Formula & Symmetry & Case & Theory & Remark & Result \\
\hline
aqueous Ga-O scission with HF₂⁻ as the etching species (GaF₂(H₂O)-OGa(OH)₂(H₂O) cluster for Ga₂O₃) & - & 3 further explicit waters, etchant at 1 mol/L, a path on which the metal first binds the new group & ωB97M-V/SMD//B3LYP-D4 & this method missed its lab check; includes the metal's uptake of water; the metal may hold too few waters; forms with a further bridge, which can be much lower, were left out & Gibbs energy of the product complex relative to the separated reactants (25 °C) -39.7 kJ/mol \\
α-quartz SiO2 & P3221 & F on O's site next to Hf on Si's site, in its lowest form at each charge & r2SCAN meta-GGA & not checked against measurements & lowest principal value of the elastic dipole (positive if it expands the crystal) (charge +1, Fermi level at the valence band top) -2.3 eV; middle principal value of the elastic dipole (positive if it expands the crystal) (charge +1, Fermi level at the valence band top) 2.1 eV; highest principal value of the elastic dipole (positive if it expands the crystal) (charge +1, Fermi level at the valence band top) 6.6 eV \\
Cr at the coincidence interface of Ru(0001) with β-Si₃N₄(0001) & - & most stable site, one solute atom per 1.58 nm², matched at 25:3 surface cells, rotated by 30°, Si3N4 strained by 2.6% and 2.6% & r2SCAN meta-GGA & an idealized interface, with no sites tried inside the Si3N4 & shortest Cr-N distance from the solute 2.00 Å; shortest Cr-Ru distance from the solute 2.59 Å; Bader charge of the Cr solute 1.02 e; Hirshfeld magnetic moment of the Cr solute 2.72 μB; Voronoi volume of the Cr solute 14.7 Å³ \\
o-hafnium oxide & Pca2₁ & (Sc_Hf + F_O) complex, charge -1, spin 1/2, on the O site with 3 Hf at a mean 2.10 Å, about C1 symmetry, nucleus: Hf with 6 O at 2.06 to 2.34 Å and 1 F at 2.32 Å, with the most spin & r²SCAN on HSE06 geometries & hardly checked against measurements for such a metal; this charge is never the stable one; the electron may be partly the host's own; the orbital term is left out, and may be large; the isotropic part lacks core polarization & isotropic ¹⁷⁷Hf hyperfine coupling a -2.30 MHz; axial ¹⁷⁷Hf hyperfine coupling b (A∥ = a + 2b) 4.69 MHz \\
diamond-cubic Ge & Fd-3m & interstitial Fe, at the measured lattice, charge +1, spin 3/2, about C3v symmetry, nucleus: Ge with 4 Ge at 2.44 to 2.45 Å, 4.73 Å from the atom with the most spin, mean of 3 alike & r²SCAN on HSE06 geometries & the isotropic part lacks core polarization & isotropic ⁷³Ge hyperfine coupling a -1.25 MHz; axial ⁷³Ge hyperfine coupling b (A∥ = a + 2b) -0.12 MHz \\
tetragonal rutile tin dioxide & - & (N_O + F_O) complex, charge +1, spin 1/2, about C2v symmetry, nucleus: F with 3 Sn at 2.16 to 2.24 Å, part of the defect, 2.66 Å from the atom with the most spin & HSE06 hybrid DFT & in a test radical the isotropic part was over 25% off the all-electron value & principal ¹⁹F hyperfine value (smallest in size) -26.8 MHz; principal ¹⁹F hyperfine value (middle in size) -33.9 MHz; principal ¹⁹F hyperfine value (largest in size) -37.4 MHz; core-polarization part of the isotropic ¹⁹F hyperfine coupling 2.46 MHz \\
low-density non-crystalline InGaZnO₄ (mass density 5.24 g/cm³) & - & O atom (bonded to 2 In and 1 Ga; to 2 In and 2 Ga without the defect; 3.21 Å from the defect) at interstitial H (charge +1; as a hydroxyl; nearest metals Ga at 2.4 Å, Ga at 2.6 Å, In at 2.8 Å, In at 3.1 Å and Zn at 3.3 Å) & LAK on r²SCAN geometries & such values missed their lab check; a learned potential made the glass; includes a lasting rearrangement of the glass & quadrupole coupling C_Q of ¹⁷O -1.78 MHz \\
aqueous Zr-O scission with OH⁻ as the etching species (Zr(OH)₃-OZr(OH)₃ cluster for ZrO₂) & - & no further explicit waters, etchant at 1 mol/L, hydrolysis & PBE0-D3(BJ)/SMD//B3LYP-D4 & this method missed its lab check; the metal has fewer neighbors than in many solids, so may react far more easily than its film; the metal may hold too few waters; with so few waters the barrier may be far off; ωB97M-V's barriers on metals are below measured ones; forms with a further bridge, which can be much lower, were left out & Gibbs energy barrier at 25 °C (largest rise from the reactants or any minimum reached first) 72.7 kJ/mol; log10 of the Eyring rate per bond in s⁻¹ (25 °C, 1 mol/L of etchant) 0.1 \\
NF₃ adsorbed on a bare Cu₂O(111) slab & - & coverage 0.81 per nm², intact & RPBE-D3//r²SCAN+rVV10 & not checked against measurements; at best metastable, as a reacted form is lower in r2SCAN+rVV10 & adsorption energy (negative if bound) -0.32 eV \\
ligand redistribution NiCl₂(g) + Zn(C₂H₅)₂(g) → Ni(C₂H₅)Cl(g) + Zn(C₂H₅)Cl(g) & - & - & collision-limit rate theory on PW6B95-D3(BJ)//ωB97X-D3(BJ) & not checked against measurements; no saddle was found, and the real rate may be far lower; one step's saddle wasn't found in DFT; needs a change of spin, so may be far slower; the pair may be trapped as a complex & log10 of an upper bound on the rate constant in cm³ molecule⁻¹ s⁻¹ (100 °C, singlet path, high-pressure limit) -9.6; log10 of an upper bound on the rate constant in cm³ molecule⁻¹ s⁻¹ (200 °C, singlet path, high-pressure limit) -9.5; log10 of an upper bound on the rate constant in cm³ molecule⁻¹ s⁻¹ (300 °C, singlet path, high-pressure limit) -9.5; log10 of an upper bound on the rate constant in cm³ molecule⁻¹ s⁻¹ (400 °C, singlet path, high-pressure limit) -9.4 \\
clean TiN(100) slab & - & C atom (in C5H5; bonded to H and 2 C, and to Ti of the surface; one of 2 alike) of reacted NiCp2 (split into C5H5Ni (on N) and C5H5 (on Ti)), coverage 0.86 per nm² & RPBE ΔSCF on r²SCAN+rVV10 geometries & not checked against measurements; other products may be lower & core-level C 1s binding-energy shift (relative to C bonded to 4 H in gaseous CH4, after adding the adsorbate-free surface's work function) -4.17 eV \\
cubic yttrium oxide & - & (V_Y + F_O) complex, charge -1, spin 1/2, on the Y site with 6 O at a mean 2.28 Å, about C1 symmetry & DD-PBE0 on HSE06 geometries & this charge is never the stable one & net spin on all the F atoms 0.00 electrons; net spin on all the O atoms 1.02 electrons; net spin on all the Y atoms -0.02 electrons \\
α-quartz germanium dioxide & - & migration of the copper interstitial, path: the lowest for long-range travel along one line, charge +2 & r2SCAN meta-GGA & a rival form or path lies close; the supercell may bias an open shell's anisotropy; not checked against measurements & lowest principal value of the saddle's elastic dipole less the ground state's orientation average (positive if it expands the crystal) -0.6 eV; middle principal value of the saddle's elastic dipole less the ground state's orientation average (positive if it expands the crystal) 1.2 eV; highest principal value of the saddle's elastic dipole less the ground state's orientation average (positive if it expands the crystal) 1.8 eV \\
bulk ZnSe (F-43m) in which 3.12% of the selenium sites are occupied by bromine (impurity density 6.9×10²⁰ cm⁻³) & - & periodic array of neutral dopants, at the undoped r2SCAN lattice, no spin-orbit coupling & r2SCAN meta-GGA & the same calculation in HSE06 missed its lab check; the sampled k-points may miss some valleys & Fermi level above the valence band edge 2.993 eV; rise of the absorption edge 1.265 eV; optical effective mass of the electrons 0.395 m_e; unscreened plasma energy 1.55 eV \\
beta-silicon nitride & - & (Ge_Si + Ge_Si) complex, charge -1, spin 1/2, about C1 symmetry, nucleus: Si with 4 N at 1.73 to 1.74 Å, 4.51 Å from the atom with the most spin & HSE06 hybrid DFT & this charge is never the stable one; the isotropic part lacks core polarization & isotropic ²⁹Si hyperfine coupling a -20.6 MHz; axial ²⁹Si hyperfine coupling b (A∥ = a + 2b) -1.02 MHz \\
β-gallium oxide & - & (V_O + S_O) complex, on the O site with 3 Ga neighbours at a mean 1.91 Å and the O site with 3 Ga neighbours at a mean 1.91 Å, net spin 0 μB at charge +2 and 1 μB at charge +1, in a metastable form at charge +2 & HSE06 hybrid DFT & one charge is never the lowest (negative U); one vibration describes it poorly; from an extrapolated curve; such values missed their lab check & Huang Rhys factor (charge +1, from the geometry of charge +2) 77 \\